GaGePSr2 (space group #11)
functional: r2SCAN
ion-clamped dielectric constant: 13.43

MoRb2Se4 (space group #62)
functional: r2SCAN
ion-clamped dielectric constant: 5.00

YBO3 (space group R-3c)
functional: r2SCAN
ion-clamped dielectric constant: 3.18
wavenumber of the lowest optical phonon at the Γ point: 108 cm^-1
highest optical phonon frequency for q → 0 including the nonanalytic term: 1371 cm^-1

KScS2 (space group R-3m)
functional: r2SCAN
ion-clamped dielectric constant: 5.10
min. optical phonon freq.: 117 cm^-1
highest optical phonon frequency for q → 0 including the nonanalytic term: 374 cm^-1
largest principal refractive index: 2.37
maximum principal-axis Born charge Z* for Sc: 4.36 e